DFT results

ThSrBr6 (P-31c)
functional: r2SCAN+rVV10
volume: 39 Å^3/atom

Mg2NaPS (P3m1)
functional: DFT-r2SCAN
net magnetization: 0.0 μB/atom

LiNbO3-type InFeO3 (R3c)
functional: DFT-r2SCAN
largest local moment: 3.79 μ_B
μ_0M_s: 0.00 T
energy of the lowest non-ferromagnetic order relative to the ferromagnetic state: -223 meV per magnetic atom

AlKH4 (Cmcm)
functional: DFT-HSE06
calculated minimum direct energy gap: 6.42 eV